DFT results

When Ta<sub>3</sub>NbW<sub>2</sub>C<sub>3</sub> in #156 is calculated with HSE06, the calculated band gap is 0.00 eV.
We ran PBEsol on TaV<sub>4</sub>CN<sub>4</sub> in #156 and found that its density of states within about 0.2 eV of the Fermi level is 0.424 states/eV per atom, its shear modulus (Hill average) is 236.8 GPa, its Young's modulus (Hill average) is 577.2 GPa, its elastic constant C11 is 612.7 GPa, its elastic constant C12 is 209.3 GPa and its elastic constant C13 is 140.6 GPa.
When CsClF<sub>2</sub> in #58 is calculated with LDA, the hole mass (harmonic mean over directions) is 3.311 m_e.
We ran r2SCAN on Ba<sub>3</sub>Sc<sub>4</sub>O<sub>9</sub> in #166 (on the lattice of Ba3Lu4O9) and found that its lowest optical phonon at the zone centre (negative if imaginary) is -34.28 cm⁻¹, its mean electronic relative permittivity is 4.247, its long-wavelength refractive index (mean over directions) is 2.061 and its birefringence (extraordinary less ordinary index) is 0.061.
When Zr2SiGeO8 in I-4m2 (-1% biaxial strain in the (110) plane) is calculated with r2SCAN, the energy relative to the unstrained cell is 2.280 meV/atom and the mean in-plane stress, positive in tension is -3.231 GPa.
When SrSnPbTe3 in Imm2 is calculated with PBEsol, the lowest optical phonon at the zone centre (negative if imaginary) is 17.88 cm⁻¹.
We ran AM05 on In<sub>2</sub>SnSTe<sub>2</sub> in #156 (on the lattice of In2GeSTe2) and found that its density of states within about 0.2 eV of the Fermi level is 0.500 states/eV per atom.
We ran PBEsol on Cu<sub>2</sub>GaBTe<sub>4</sub> in #82 and found that its bulk modulus is 66 GPa.